First-principles data

Within LDA, C16H16N2Se4 (space group No. 2) (remark: doubtful) is found to have a conduction-band effective mass of 2.17 mₑ.
MgZn3STe3 (space group No. 38) (+2% strain along [100], no Poisson relaxation) was studied in r2SCAN, where its conduction-band effective mass equals 0.15 mₑ.
Within r2SCAN, CuV2O6 (space group P-1) (+2% uniaxial strain along [001]) (remark: doubtful) is found to have a conduction-band effective mass of 3.34 mₑ.
Within PBEsol, 21H-silicon carbide ((0001) biaxial strain, ε = -2%) is found to have a conduction-band effective mass of 0.50 mₑ. Measurements on unstrained SiC (phase not stated) find an electron mass of 0.6 m_e (mean value).
Ga4Se3S (space group P63mc) (+2.4% uniaxial strain along [1-100], other dimensions held) was studied in EV93, where its conduction-band effective mass equals 0.20 mₑ.
Ga2SeS (space group R3m) (+1% biaxial strain in the (0001) plane) was studied in r²SCAN+D3(BJ), where its conduction-band effective mass equals 0.18 mₑ.
Within r2SCAN, Rb2SrSn2S4 (space group No. 12) is found to have a conduction-band effective mass of 0.42 mₑ.
Within r²SCAN-L, Na2YBiTe4 (space group P2/m) (remark: doubtful) is found to have a conduction-band effective mass of 0.24 mₑ.
Si2CN4 (space group No. 41) ((010) biaxial strain, ε = -4.5%) was studied in WC, where its conduction-band effective mass equals 0.79 mₑ.
Within r2SCAN, Mg2CdGeO4 (space group No. 8) is found to have a conduction-band effective mass of 0.50 mₑ.
Within r²SCAN+D3(BJ), C3H6N8 (space group P-1) (remark: doubtful) is found to have a conduction-band effective mass of 4.17 mₑ.
Within r2SCAN, Zr4Pt4SnGeSi2 (space group No. 6) (under uniaxial strain of +2.4% in the [001] direction) (remark: doubtful) is found to have a conduction-band effective mass of 1.10 mₑ.
Li4CuBr5 (space group No. 160) (under uniaxial strain of -1% in the [11-20] direction) was studied in r2SCAN, where its conduction-band effective mass equals 0.38 mₑ.
Within SCAN, Ruddlesden-Popper Sr2TiO4 (space group I4/mmm) (+1.5% shear strain between [110] and [001]) (remark: doubtful) is found to have a conduction-band effective mass of 0.65 mₑ.
CuScTe2 (space group No. 122) was studied in r2SCAN, where its conduction-band effective mass equals 1.43 mₑ.
Within PBEsol, ScAl4N5 (space group No. 71) is found to have a conduction-band effective mass of 0.49 mₑ.
Within PBEsol, Nb9AsO25 (space group No. 85) (under uniaxial strain of -1.5% in the [110] direction) is found to have a conduction-band effective mass of 0.93 mₑ.
α-tungsten hexachloride (+6.75% [1-100]/[11-20] shear strain) was studied in GLLB-SC (remark: doubtful), where its conduction-band effective mass equals 1.68 mₑ.
Within r2SCAN, scheelite SrWO4 (space group I41/a) (-1.5% uniaxial strain along [110]) is found to have a conduction-band effective mass of 3.08 mₑ.
La3Au3Sb2AsH3 (space group No. 146) was studied in WC, where its conduction-band effective mass equals 0.28 mₑ.
Within r²SCAN+rVV10, CH8N4O4Te (space group P-1) (+2% biaxial strain in the (100) plane, other dimensions held) is found to have a conduction-band effective mass of 0.97 mₑ.
Within AM05, beta-germanium nitride (+1.2% [1-100]/[11-20] shear strain) is found to have a conduction-band effective mass of 0.27 mₑ.
Mg2Cu4SiGeS6Se2 (space group No. 8) (15 GPa) was studied in HSE06, where its conduction-band effective mass equals 0.39 mₑ.
Within r2SCAN, HfSeBr2 (space group No. 160) (remark: doubtful) is found to have a conduction-band effective mass of 1.79 mₑ.
Within r²SCAN+D3(BJ), C2N4O4S3 (space group No. 15) (1.5 GPa) is found to have a conduction-band effective mass of 2.65 mₑ.
Within PBEsol, BeZn5Se2Te4 (space group No. 156) is found to have a conduction-band effective mass of 0.12 mₑ.
Within mTASK, C5FeO5 (space group No. 15) (8 GPa) is found to have a conduction-band effective mass of 3.20 mₑ.
Within PBEsol, Sr2ZrSnO6 (space group No. 14) is found to have a conduction-band effective mass of 0.57 mₑ.
Within HSE06, YAuOS (space group No. 67) is found to have a conduction-band effective mass of 0.89 mₑ.
Al2Se3 (space group Pna21) (-0.8% uniaxial strain along [100]) was studied in r2SCAN (remark: doubtful), where its conduction-band effective mass equals 0.43 mₑ.
Within TASK, O2IF (space group No. 9) is found to have a conduction-band effective mass of 0.75 mₑ.
Tl4CdHgSi2Se8 (space group No. 111) was studied in HSE06, where its conduction-band effective mass equals 0.41 mₑ.